Computed values

Compound & Space group & Case & Theory & Remark & Result \\
\hline
H$_{3}$PO$_{4}$-assisted aqueous Si–N bond hydrolysis at Si(NH$_{2}$)$_{2}$-NH in the cyclic silicon nitride cluster model Si(NH$_{2}$)$_{2}$NH(SiH$_{2}$NH)$_{2}$ & - & extra explicit waters: 3, etchant: 1 M, mechanism: associative, path: alternative to the lowest found & r2SCAN-D4/SMD//B3LYP-D4 & this method missed its lab check; ωB97M-V's Si-N barriers are far below those from measured etch rates & Δ‡G at 25 °C (greatest increase from the reactants or any preceding local minimum) 63.5 kJ mol⁻¹ \\
amorphous In-Zn oxide (In:Zn = 1:3) & - & In atom (bonded to 5 O; 2.85 Å from the defect) at interstitial H (charge +1; as a hydroxyl; nearest metals Zn at 2.4 Å, Zn at 2.5 Å, Zn at 2.6 Å, In at 2.7 Å and Zn at 2.8 Å) & r2SCAN & not checked against measurements; a learned potential made the glass; includes a lasting rearrangement of the glass; without the cell's charged background, about 0.2 eV higher per unit of positive charge; with the core hole its sign may differ & initial-state contribution to the In 1s binding energy shift from the average over In atoms in the defect-free film 0.01 eV; initial-state In 1s core-level binding energy shift relative to the same atom in the defect-free structure -0.10 eV \\
a-Al$_{2}$O$_{3}$ & - & one Kr atom, at rest in the lowest-energy site of one cell, centered 2.25 Å from the nearest atom of the pristine glass, shortest contact Kr–O 2.58 Å & r2SCAN+rVV10 & a learned potential made the glass & maximum guest harmonic frequency in the frozen-host approximation 190 1/cm; 2nd highest harmonic vibrational wavenumber of the guest in the rigid glass 130 1/cm; 3rd highest harmonic frequency of the guest (host atoms fixed) 60 1/cm \\
the Σ9 (221)[1-10] symmetric tilt grain boundary in bcc Nb & - & - & r2SCAN & not checked against measurements & work of separation 3.67 J/m² \\
reaction CH$_{2}$NH(a) → CHNH(a) + H(a) on δ-Ni$_{2}$Si(100), Ni termination, b < a < c axis convention & - & - & harmonic transition-state theory on RPBE//rev-vdW-DF2 & - & log10 k$_{fwd}$ (s⁻¹) at 200 °C 9.8; log10 k$_{fwd}$ (s⁻¹) at 300 °C 10.4; log10 k$_{fwd}$ (s⁻¹) at 400 °C 10.8; log10 of the reverse reaction rate per site in s⁻¹ at unit coverages and 300 °C 9.2; log10 of the fraction of gas-phase collisions with the surface that lead to reaction at 300 °C -0.9 \\
the gas-phase reaction WF6 + SiH(OSiH3)3 → WHF5 + SiF(OSiH3)3 & - & second reactant: a molecular model of a hydride; surface modeled: silica & transition-state theory with Eckart tunneling on ωB97M-V//ωB97X-D3(BJ) & not checked against measurements & log10 per-collision reaction probability (HPL, 100 °C) -18.8; log10 per-collision reaction probability (HPL, 200 °C) -16.0; log10 per-collision reaction probability (HPL, 300 °C) -14.2; log10 per-collision reaction probability (HPL, 400 °C) -12.9 \\
ZnGaInO$_{4}$ & P2/m & ($\mathrm{H_{i}}$ + $\mathrm{Li_{Zn}}$) complex, Ga and Zn ordered in rows, charge +1, spin 1/2, about C1 symmetry, nucleus: Ga with 5 O at 1.85 to 2.11 Å, 1.97 Å from the atom with the most spin & PBEsol on HSE06 geometries & - & C$_{Q}$(⁶⁹Ga) 16.1 MHz; spin-up minus spin-down electron count in the atom's Voronoi cell -0.005 electrons \\
H at the Σ = 9 (221)[1$\bar{1}$0] symmetric tilt grain boundary in fcc Cu & - & interstitially segregated, 5.21 solute atoms per square nanometre & r2SCAN + Landauer transport & this method missed its lab check on pure metals' clean boundaries & segregation-induced change in GB specific resistance 0.134 fΩ m²; RA product 0.382 fΩ m²; mean electron reflectance 30.3 %; G/A (Landauer) 0.7935 ×10¹⁵ S/m² \\